With r2SCAN+rVV10, we obtain for a 4-atom W cluster on α-cristobalite SiO2(101) with 4.9 single silanols per nm² (remark: this method missed its lab check; reactions weren't searched for, so a lower one may exist) an energy difference E(surface bonds broken) − E(lowest intact form) of -1.57 eV.

With r2SCAN+rVV10, we obtain for 5-atom Al cluster on H-passivated Si(111) with one H per surface Si atom (remark: this method missed its lab check; reactions weren't searched for, so a lower one may exist) an energy difference E(surface bonds broken) − E(lowest intact form) of -2.43 eV.